According to SCAN, Hf3TiRh2 [P4mm] (-2.25% biaxial strain in the (001) plane, other dimensions held) has a density of states within about 0.2 eV of the Fermi level of 0.528 states/eV per atom, an energy relative to the unstrained cell of 22.91 meV/atom and a mean in-plane stress, positive in tension of -10.09 GPa. According to vdW-DF-cx, SnTaF6 [Fm-3m] has a theoretical band gap of 0.00 eV. At the HSE06+D3(BJ) level, InGaS2Se [#36] (-0.75% uniaxial strain along [010]) shows a volume of 22.3 Å³/atom. According to PET-OMat-S (machine-learned potential), bismuth oxyselenide [#139] (remark: without LO-TO splitting) has a top optical phonon of 416 cm-1.